| crystal | case | functional | remark | nickel 2p3/2 core-electron binding energy shift (ΔCEBE) from the same level in the substrate [eV] | initial-state term of ΔEB(Ni 2p3/2) relative to the substrate line [eV] | final-state (screening) contribution to the Ni 2p3/2 binding energy shift from the substrate line [eV] |
|---|---|---|---|---|---|---|
| bare NiSi(010), in the setting Pnma, whose b is the shortest axis | surface Ni atom (bonded to 4 Si, and to O of the adsorbate; 0.1 Å above the adsorbate-free surface's top heavy atom) beside intact adsorbed CF3COOH, coverage 0.89 per nm² | r²SCAN ΔSCF on r²SCAN+rVV10 geometries | its lab check passed, but had no case like this; the thin slab distorts; the surface is metastable, as it has a lower form; at best metastable, as a reacted form is lower | -0.96 | -0.93 | -0.03 |